Computed values

Q: What does optB88-vdW give for a neutral B interstitial defect (B_i) in titanium monosilicide (space group No. 65) (supercell size: 32 atoms)?
A: The electronic density of states near the Fermi level (within about 0.4 eV) is 0.577 states/eV per atom.